## Sc2Hf3CO2(0001) surface in P6_3/mmc, no. 194
r²SCAN results
surface energy per unit area: 1.8 J/m2

## Ba2In2O5 in Ima2, (110) surface
r²SCAN results
surface energy per unit area: 1.0 J/m2

## BaLa2GeSe2(10-12) surface in P-3m1, no. 164
r2SCAN+rVV10 results
surface energy per unit area: 0.6 J/m2

## Th4Ir3(332) surface in I-43d, no. 220
r²SCAN results
surface energy per unit area: 1.3 J/m2

## Sm2Th2UO10 in R-3m, (01-15) surface
r²SCAN results
surface energy per unit area: 0.9 J/m2

## Li2Ag8Pb5Mg5S20(110) surface in I-4, no. 82
r²SCAN results
surface energy per unit area: 0.4 J/m2

## KNa7(C2O4)4 in P1, (-121) surface
r2SCAN+rVV10 results
surface energy per unit area: 0.4 J/m2

## CuHgAlTe3(201) surface in C222, no. 21
r2SCAN+rVV10 results
surface energy per unit area: 0.5 J/m2